{"formula": "δ-Al3Ni2", "sg": "No. 164", "case": "+2.25% shear strain between [0001] and [11-20]", "xc": "r²SCAN", "density of states within about 0.2 eV of the Fermi level [states/eV per atom]": 0.235, "energy relative to the unstrained cell [meV/atom]": 2.076, "shear stress [GPa]": 2.235}
{"formula": "LiSnSb", "sg": "No. 156", "xc": "rev-vdW-DF2", "density of states within about 0.2 eV of the Fermi level [states/eV per atom]": 0.183, "mean Fermi velocity [10⁵ m/s]": 5.799}